Simulation summary

amorphous In-Ga-Zn oxide (In:Ga:Zn = 2:1:1), O atom (bonded to 2 Ga and 2 Zn; 2.90 Å from the defect) at an O vacancy holding one H (charge -1; as H on metal; the missing O was bonded to 1 Ga and 2 Zn; nearest metals Zn at 1.6 Å, Ga at 1.6 Å, Zn at 2.6 Å, Zn at 2.7 Å and Zn at 3.4 Å); DFT (r2SCAN) (remark: such values missed their lab check; a learned potential made the glass; it may ionize in a larger cell; metals trap two of the electrons, and in HSE06 such forms are almost never as stable as charge +1); ¹⁷O C_Q -2.17 MHz; quadrupolar asymmetry 0.76
the reaction Si2H6* → 2 SiH3* on Mo(321) precovered with 7.2 Cl per nm², 1.11 nm² cell; harmonic transition-state theory on rev-vdW-DF2 (remark: this method missed its lab check on clean surfaces' barriers; the layer rearranges into a higher form than its reference, and a lower one may exist; only an estimate, as no saddle converged); 300 °C reverse rate constant per site at unit coverages, log10(k/s⁻¹) -13.5; log10 of the probability of reaction per impinging gas molecule at 300 °C, provided the layer does not block it 0.0
hydroxylated α-cristobalite SiO2(101) (single silanols, 4.9 OH/nm²), band of the symmetric C-H stretch of CH3 bonded to Si (3 modes per cell) at the reacting site before the step O-SiMe3* + AlMe3 → O-AlMe2* + SiMe4 (earlier: SiMe3(NMe2) binds at O-H and loses NMe2 as HNMe2), 1.6 nm² cell; r2SCAN+rVV10 (remark: such values missed their lab check in r2SCAN+rVV10); intensity-weighted mean harmonic frequency 3008 cm-1; anharmonicity-corrected wavenumber (Morse model) 2882 cm-1; ω_harm (D in place of H) 2162 cm-1
oxidation of the Si–Ge bond in the SiGe cluster model Si(GeH3)(OH)2-GeH3 by HO2⁻ in water, 4 further explicit waters, etchant at 1 mol/L, multistep oxidation; PBE0-D3(BJ)/SMD//B3LYP-D4 (remark: this method missed its lab check; ωB97M-V's barriers for Ge and SiGe are far above those from measured etch rates); Δ‡G at 25 °C (greatest increase from the reactants or any preceding local minimum) 45.4 kJ mol⁻¹; log₁₀(k_TST/s⁻¹) per bond (25 °C, [etchant] = 1 M) 4.8
gaseous CF3C≡CH, name: 3,3,3-trifluoropropyne; G0W0@ωB97X-D3(BJ)//ωB97X-D3(BJ) (remark: not checked against measurements); ionization energy of occupied level 7, counted from the highest, degenerate levels grouped 20.7 eV; ionization energy of occupied level 8, counted from the highest, degenerate levels grouped 21.4 eV; ionization energy of occupied level 9, counted from the highest, degenerate levels grouped 24.2 eV; ionization energy of occupied level 10, counted from the highest, degenerate levels grouped 26.1 eV; ionization energy of occupied level 11, counted from the highest, degenerate levels grouped 38.6 eV; ionization energy of occupied level 12, counted from the highest, degenerate levels grouped 41.2 eV
Mn-substituted ZnO (P63mc, Zn-site dopant fraction 6.25%, dopant concentration 2.6×10²¹ cm⁻³), periodic array of neutral dopants, at the undoped r2SCAN lattice, no spin-orbit coupling; HSE06 on r2SCAN geometries (remark: not checked against measurements; one dopant per cell can't show mixed charge states); free carriers per dopant in the host bands 0.00
indium zinc oxide (amorphous, 1 In per 5 Zn), O atom (bonded to 1 In and 2 Zn; 2.89 Å from the defect) at interstitial H (charge -1; as H on metal; nearest metals Zn at 1.7 Å, Zn at 1.8 Å, Zn at 2.2 Å, Zn at 2.7 Å and Zn at 2.7 Å); DFT (r2SCAN) (remark: not checked against measurements; a learned potential made the glass; usually not the lowest form at this charge; without the cell's charged background, about 0.2 eV higher per unit of positive charge; with the core hole its sign may differ); O 1s BE shift (initial state only) vs. mean O BE of the defect-free film -0.35 eV; O 1s binding energy shift in the initial-state approximation, relative to the same atom without the defect -0.15 eV
the reaction Al(CH3CH(CH2)CH3)2(N(CH3)2)* → Al(CH3CH(CH2)CH3)(N(CH3)2)* + CH3CH(CH2)CH3* on Al-terminated D023-ZrAl3(110); optB88-vdW//rev-vdW-DF2 (remark: this method puts whole depositions too far uphill); ΔE of reaction with adsorbates at infinite separation -0.35 eV
β-Ga2O3 (C2/m), substitutional lead on the gallium site (Pb_Ga), on the Ga site with 6 O neighbours at a mean 2.00 Å, net spin 0 μB at charge +1 and 1 μB at charge 0; DFT (r2SCAN) (remark: one charge is never the lowest (negative U); from an extrapolated curve; such barriers missed their lab check, and real ones can be far lower); classical thermal barrier for electron capture from the 1D configuration-coordinate model, starting charge state +1 0.05 eV; Marcus electron-capture barrier, q = +1 0.06 eV
TaN (P-6m2), cleavage through a sheet of Cr on Ta sites in the (10-10) plane, WC-type structure, 2.95 Cr per nm² or 1 per 4 primitive cells of the plane, neutral cell, cut between atomic planes 1.70 Å apart, with N outermost on one side and Ta on the other; DFT (r2SCAN) (remark: r2SCAN probably overstates the clean faces' magnetism); rigid-body separation energy E_sep at a crack opening of 2.2 Å 5.455 J/m^2; unrelaxed cleavage energy at full separation 5.805 J/m^2
SiH3SiH2 adsorbed on Si-terminated tetragonal WSi2(112) precovered with 14.5 Si per nm², 1.24 nm² cell; optB88-vdW//rev-vdW-DF2 (remark: the same calculation in rev-vdW-DF2 missed its lab check on clean surfaces; an adsorbed state may be short-lived; the search may have missed a lower arrangement of the layer); ΔEf [SiH4(g)/H2(g) reference] -1.05 eV; adsorption energy difference from the bare surface (positive if weaker) -0.07 eV
Cl/NH-terminated β-Si3N4(0001) (6.0 Cl/nm², 6.0 NH/nm²), etch step (*N)2(*NH)SiCl + HF(g) + HF(g) → (*N)(*NH)SiClF + *NH + HF(g) (HF breaking the Si-N back bond (to *N), with a second HF as the proton's relay), 1.50 nm² cell; HSE06-D3(BJ)//r2SCAN+rVV10 with a ωB97M-V cluster correction (remark: r2SCAN+rVV10 missed its lab check on barriers; a higher saddle may lie on the way; the saddle covers only a later part of the step; the saddle covers only part of the step); reverse barrier from the adsorbed products 1.46 eV
4H-SiC, silicon antisite on the carbon site complexed with a silicon antisite on the carbon site (Si_C–Si_C), 4H polytype, charge +2, on the C site with 4 Si at 1.88 to 1.90 Å, atom: C with 4 Si at 1.89 to 1.92 Å, 3.3 Å from the defect; r2SCAN ΔSCF (remark: such values missed their lab check); C 1s binding energy shift with respect to the corresponding site in the pristine bulk 0.97 eV; C 1s BE shift referenced to the mean over C sites in the pristine host 0.94 eV; initial-state contribution to the C 1s core-level shift relative to the same site in the perfect crystal 1.17 eV; screening contribution to the C 1s binding-energy shift with respect to the corresponding site in the pristine crystal -0.20 eV
a regular Al-O bond near the interface of amorphous Al2O3 on β-Ga2O3(-201), 1.1 Å into the amorphous Al2O3 from interface 2, total charge 0, reaction: Al-O + H2 → Al-H + H-O; r2SCAN+rVV10 (remark: one path at one site in one model; not checked against measurements); activation energy of the forward reaction 1.20 eV; reverse barrier 0.03 eV; energy of reaction (final minus initial state) 1.16 eV
an O vacancy with added F near the interface of SiO2 on Si(001) (model 3), 1.8 Å into the amorphous SiO2 from interface 1; DFT (r2SCAN) (remark: one site in one model; not checked against measurements); F detachment energy to a free atom (electron chemical potential at the Si valence band top, positive if bound) 5.09 eV; binding energy Eb with respect to a free F atom (EF at Si mid-gap, Eb > 0 if bound) 4.71 eV
CoSi (P213), freestanding 0.66 nm (100) film, 12 atomic layers, both faces Co/Si-terminated and cut 0.87 Å above the next Co/Si layer, with 5.2 Cl atoms/nm² adsorbed in an ordered layer on the top face; DFT (r2SCAN) (remark: magnetic here, unlike the bulk, perhaps spuriously); separation of atomic planes 1 and 2 from the top after relaxation 0.030 Å; separation of atomic planes 2 and 3 from the top after relaxation 0.742 Å; separation of atomic planes 3 and 4 from the top after relaxation 0.172 Å